formula; method; remark; result
amorphous SiAlOxNy (Si:Al = 77:23, O:N = 60:40); r²SCAN with HSE06's shift; a learned potential made the glass; "theoretical Tauc-plot optical bandgap 5.19 eV; refractive index (633 nm) 1.748"
amorphous Nb0.69Ti0.31O2.345; r2SCAN; a learned potential made the glass; static dielectric constant ε0 26.6
amorphous B0.28C0.72 (mass density 2.901 g cm⁻³); r²SCAN+rVV10; a learned potential made the glass; "elastic modulus 515 GPa; average CN 3.92; average bond length 1.580 Å; energy of formation 0.498 eV/atom; pressure 9.9 GPa"
amorphous Ge0.13Sb0.25Te0.42Se0.2; r²SCAN+rVV10; a learned potential made the glass; "mass density ρm 5.418 g/cc; elastic modulus 18.9 GPa; average CN 2.66; average bond length 2.727 Å; energy of formation -0.0463 eV/atom"
amorphous Se0.6S0.3As0.1; r²SCAN+rVV10; a learned potential made the glass; "mass density ρm 3.611 g/cc; elastic modulus 12.0 GPa; average CN 2.10; average bond length 2.295 Å; energy of formation 0.0715 eV/atom"
amorphous SiBOxNy (Si:B = 90:10, O:N = 80:20); r²SCAN with HSE06's shift; a learned potential made the glass; "theoretical Tauc-plot optical bandgap 5.63 eV; refractive index (633 nm) 1.534"
amorphous Ge25Se60Te15; r2SCAN; a learned potential made the glass; static dielectric constant ε0 10.0
amorphous Si0.53Al0.34P0.13O1.895; r²SCAN with HSE06's shift; a learned potential made the glass; "theoretical Tauc-plot optical bandgap 6.73 eV; refractive index (633 nm) 1.522"